Calculated properties

Within HISS, SrRhSn (space group P4/nmm, no. 129) is found to have an electronic DOS in a window of about ±0.4 eV centered on the Fermi energy of 0.477 states/eV per atom.